Calculated properties

| Crystal | Symmetry | Case | Method | Remark | Result |
|---|---|---|---|---|---|
| hexagonal Ru | P63/mmc, no. 194 | A-B-A-B sequence of close-packed steps on the (0001)-oriented surface, vicinal (01-14), 4.7 Å terraces, step height 1 ML, no reconstruction, avg. of 2 alternating steps | r2SCAN+rVV10 on rescaled PBEsol geometries | this method missed its lab check | step formation energy per period 640 meV; step formation energy per length 236.8 meV/Å |
| cubic Mo | Im-3m, no. 229 | [010] step on the (100) surface, non-reconstructed (301) vicinal slab, 1 ML step height, 4.7 Å terrace width | LDA on rescaled PBEsol geometries | the same calculation in r2SCAN+rVV10 missed its lab check; not converged with the slab's thickness or the k-mesh | step formation energy per period 81 meV; step formation energy per length 26.1 meV/Å |
| cubic RuAl | Pm-3m, no. 221 | [1-10] step on the (110) surface, unreconstructed single-layer step, vicinal (2 2 -1) surface, terrace width 6.0 Å, second most stable edge termination in PBEsol at mid-range chemical potentials, lowest-coordinated atom Ru (CN 7), deficit of 0.5 Al atoms per period relative to bulk and terraces | r2SCAN+rVV10 on rescaled PBEsol geometries | this method missed its lab check; run without spin, though a magnetic state lies lower | step formation energy per period (chemical potentials midway between the pure elements' limits) 1706 meV; step formation energy per length (chemical potentials midway between the pure elements' limits) 404.8 meV/Å; step formation energy per period (Ru-rich, at pure Ru's chemical potential) 1356 meV; step formation energy per period (Al-rich, at pure Al's chemical potential) 2057 meV |
| NiSi2 | - | open step along [11-2] on the (111) surface, fluorite structure, unreconstructed, terrace ending in a whole Si-Ni-Si layer, one layer high, from the vicinal (132) surface with terraces 7.6 Å wide, third lowest-energy edge termination in PBEsol at midway chemical potentials, whose least coordinated atom is Ni with 4 neighbours, with 1 fewer Si atom per period than the crystal and its terraces would have | r2SCAN+rVV10 on rescaled PBEsol geometries | this method missed its lab check | step formation energy per period (chemical potentials midway between the pure elements' limits) 1358 meV; step formation energy per length (chemical potentials midway between the pure elements' limits) 206.3 meV/Å; step formation energy per period (Ni-rich, at pure Ni's chemical potential) 1087 meV; step formation energy per period (Si-rich, at pure Si's chemical potential) 1630 meV |
| Cu | Fm-3m | B step (close-packed, with a triangular microfacet) on the (111) surface, unreconstructed, one layer high, from the vicinal (553) surface with terraces 9.5 Å wide | LDA on rescaled PBEsol geometries | the same calculation in r2SCAN+rVV10 missed its lab check | step formation energy per period 325 meV; step formation energy per length 130.3 meV/Å |
| CoSi2 | - | close-packed step with a triangular microfacet (type B) between (111) terraces, CaF2-type, no reconstruction, vicinal (553) with 14.1 Å wide terraces ending in a complete Si-Co-Si trilayer, step one trilayer high, 2nd-lowest-energy edge (PBEsol, mid-range μ), minimum edge CN = 4 on Si, +1 Si per period vs. bulk plus terraces | RPBE on rescaled PBEsol geometries | the same calculation in r2SCAN+rVV10 missed its lab check | step formation energy per period (chemical potentials midway between the pure elements' limits) 1065 meV; step formation energy per length (chemical potentials midway between the pure elements' limits) 279.6 meV/Å; step formation energy per period (Co-rich, at pure Co's chemical potential) 1382 meV; step formation energy per period (Si-rich, at pure Si's chemical potential) 747 meV |